DFT results

Task: estimate the SCAN+rVV10 result for Tl2VF6 [Fm-3m] (+1.6% uniaxial strain along [111]).
Answer: spin polarisation near the Fermi level 100 % and max. atomic spin moment m_s 1.010 μ_B

Task: estimate the SevenNet-l3i5 (machine-learned potential) result for Ag₂Ga₂STe₃ [C2] (under 1.5 GPa pressure).
Answer: lowest zone-center optical phonon frequency (negative if imaginary) 23.21 cm-1

Task: estimate the optB88-vdW result for bcc platinum.
Answer: calculated bandgap energy 0.00 eV
In experiments on Pt (Fm-3m), the band gap is 0 eV (a metal, no gap).

Task: estimate the DFT (PBEsol) result for lanthanum orthoantimonate [Cmmm].
Answer: E_form -2.29 eV per atom